First-principles data

Formula, Space group, System, Theory, Result, lab value
Y3ThGe3, R3c, -, r2SCAN, crystallographic density Dx 6.69 g cm⁻³; E_compound − E_competing phases 42 meV per atom; atomization energy per atom 5.19 eV per atom; electronic density of states at the Fermi level N(EF) 0.73 per eV per atom, -
SiC, P21/c, -, r2SCAN, crystallographic density Dx 3.15 g cm⁻³; atomization energy per atom 6.37 eV per atom, "SiC (mixed 4H and 6H, P63mc): density = 3.21 g/cm³ (ceramic, sintered with 1.5 wt% C added, about 0.6 wt% O in powder); SiC (zincblende, F-43m): cohesive energy = 6.15 eV per atom"
Ga3Ni2Li2, R-3m, -, r2SCAN, crystallographic density Dx 5.53 g cm⁻³; E_compound − E_competing phases 99 meV per atom; atomization energy per atom 3.29 eV per atom; electronic density of states at the Fermi level N(EF) 0.31 per eV per atom, -
Ir2FeMg2, I4/mmm, (001) surface, r2SCAN, vacuum work function 2.8 eV, -
Pd2HfGa, P63/mmc, (11-21) surface, PBEsol, vacuum work function 4.4 eV, -
RaB2O4, C2/m, -, r²SCAN+rVV10, formation enthalpy -2.9 eV per atom, -
LiTlBaMgMoO12P2, P-3, -, r²SCAN+rVV10, magnetic moment 0.0 μB/atom, -
La3GeTe2, I4/mmm, -, r²SCAN+rVV10, crystallographic density Dx 6.27 g cm⁻³; E_compound − E_competing phases 48 meV per atom; atomization energy per atom 5.24 eV per atom; electronic density of states at the Fermi level N(EF) 0.47 per eV per atom, -
Al4Cu2S7, C2, Ni_Cu, "r²SCAN, against HSE06's band edges", "donor level below the CBM 2.16 eV; acceptor CTL w.r.t. VBM 2.43 eV; deepest defect transition level, from the nearer of the VBM and CBM 0.98 eV; acceptor PL peak energy 1.93 eV; defect capture barrier Eb (classical) 4.05 eV", -
Zn3TeI4, I-4m2, -, "the study of doping limits (r²SCAN+rVV10, against HSE06's band edges)", p-type pinning energy relative to the VBM 0.33 eV; n-type doping limit (E_CBM − EF) 0.62 eV, -
Co2FeSi, Cmcm, (221) surface, RPBE, adsorption energy of atomic oxygen at the GGA-RPBE level -0.49 eV; adsorption energy of atomic carbon at the GGA-RPBE level 1.84 eV; RPBE adsorption energy difference E_ads(C) − E_ads(O) 2.33 eV, -
InZr2C MAX phase, -, -, r2SCAN, computed band gap Eg 0.0 eV, -
Bi2S3O12, C2/c, -, r2SCAN, self-trapped hole level depth 3.25 eV; hole self-trapping energy 1.17 eV, -
Ti8CN2, C2/m, -, r2SCAN, volume per atom 14 Å3/atom, -
Zn24Cr7UN32, Cm, "(001) surface, no spin", r2SCAN, specific surface energy 1.0 J/m2, -
ordered FeGe0.5Si0.5, P4/mmm, -, r2SCAN, computed band gap Eg 0.0 eV, -
BaGeF6, R-3m, -, PBE0, computed band gap Eg 9.3 eV, -
SrLaAlO4, Cmcm, -, HSE06, computed min. direct gap 4.60 eV; bandgap calculated with spin–orbit coupling (SOC) 4.60 eV, -
Zr12CsSi12Te7Se5I, Amm2, -, r²SCAN+rVV10, crystallographic density Dx 5.83 g cm⁻³; E_compound − E_competing phases 22 meV per atom; atomization energy per atom 5.35 eV per atom; electronic density of states at the Fermi level N(EF) 0.16 per eV per atom, -
TaTiN2, R-3m, -, r2SCAN, volume per atom 10 Å3/atom, -
Ta3ZnBa3KN8, P21/c, (10-2) surface, r2SCAN, specific surface energy 1.1 J/m2, -
ZnCu3LiSi2S7, Cc, (11-1) surface, r2SCAN, specific surface energy 0.4 J/m2, -
AgY4Li3Se2S6, R-3m, -, r2SCAN, computed band gap Eg 1.9 eV, -
InAg4Na19Ge8Se28, P-1, -, HSEsol, magnetic moment 0.0 μB/atom, -